At the r2SCAN meta-GGA level, Na$_{10}$Ni$_{7}$Al$_{12}$O$_{36}$ (space group C2) shows a decomposition energy ΔE$_{d}$ (compound minus competing phases) of 38 meV per atom.